## ZrRhGa (space group P-62m)
PBEsol+DMFT results
largest paramagnetic-state d-shell local moment at long times: 0.059 μB
maximum equal-time d-shell moment: 1.230 μB
QP mass enhancement: 1.034

## Y3Rh2NiIn3 (space group P-62m)
PBEsol+DMFT results
largest paramagnetic-state d-shell local moment at long times: 0.050 μB
maximum equal-time d-shell moment: 1.166 μB
QP mass enhancement: 1.073

## Rh4InAl3 (space group P4/mmm), -3% biaxial strain in the (001) plane
PBEsol+DMFT results
largest paramagnetic-state d-shell local moment at long times: 0.035 μB
maximum equal-time d-shell moment: 1.118 μB
QP mass enhancement: 1.073

## MgRuO4 (space group I4_1/amd)
PBEsol+DMFT results
largest paramagnetic-state d-shell local moment at long times: 0.997 μB
maximum equal-time d-shell moment: 1.827 μB